Computed values

V (Im-3m), (110) surface, 12.6 Å film | vdW-DF-C09 | E_surf 3.05 J/m2; vs experiment: V (bcc, Im-3m): mean surface energy 2.5 J/m²